First-principles data

Compound; Space group; Functional; Result
rhombohedral RbRa2AtO6; R-3; r2SCAN; "nearest neighbours (At–O) 2.00 Å; nearest neighbours (Rb–O) 2.69 Å; nearest neighbours (Ra–O) 2.79 Å"
monoclinic Ti4Ta2Au3C3; C2/c; r2SCAN; "nearest neighbours (Ti–C) 2.12 Å; nearest neighbours (Ta–C) 2.13 Å; nearest neighbours (Ti–Au) 2.86 Å"
orthorhombic TiTa5; Cmmm; r2SCAN; "nearest neighbours (Ta–Ta) 2.84 Å; nearest neighbours (Ti–Ta) 2.85 Å"
Mg2AgAl; Amm2; r2SCAN; "nearest neighbours (Ag–Al) 2.67 Å; nearest neighbours (Mg–Ag) 2.86 Å; nearest neighbours (Mg–Al) 2.88 Å"
monoclinic Sr2Rh2Ga3; C2/m; r2SCAN; "nearest neighbours (Rh–Ga) 2.51 Å; nearest neighbours (Sr–Rh) 3.03 Å"
cubic PdCu4Au; F-43m; r2SCAN; "nearest neighbours (Cu–Cu) 2.40 Å; nearest neighbours (Cu–Au) 2.81 Å; nearest neighbours (Pd–Cu) 2.81 Å"
orthorhombic YCuSnSeS2; Cmcm; r2SCAN; "nearest neighbours (Cu–S) 2.30 Å; nearest neighbours (Cu–Se) 2.50 Å; nearest neighbours (Y–S) 2.74 Å; nearest neighbours (Sn–S) 2.97 Å"
rhombohedral ordered Sr1.5Ca0.5Au3Sn2; R-3m; r2SCAN; "nearest neighbours (Au–Sn) 2.83 Å; nearest neighbours (Ca–Au) 3.05 Å; nearest neighbours (Sr–Au) 3.10 Å"
cubic TiFeRhGe; F-43m; r2SCAN; "nearest neighbours (Fe–Ge) 2.59 Å; nearest neighbours (Ti–Fe) 2.59 Å; nearest neighbours (Ti–Rh) 2.59 Å"
monoclinic CaLaCrTaO6; Pc; r2SCAN+U; "nearest neighbours (Ta–O) 1.96 Å; nearest neighbours (Cr–O) 2.02 Å; nearest neighbours (Ca–O) 2.29 Å; nearest neighbours (La–O) 2.32 Å"
ThCr2Si2-type RbCo2Se2; -; r2SCAN; "nearest neighbours (Co–Se) 2.44 Å; nearest neighbours (Rb–Se) 3.50 Å"
tetragonal Y3Cu4P4O2; I4/mmm; r2SCAN; "nearest neighbours (P–P) 2.23 Å; nearest neighbours (Y–O) 2.23 Å; nearest neighbours (Cu–P) 2.33 Å; nearest neighbours (Y–P) 2.96 Å"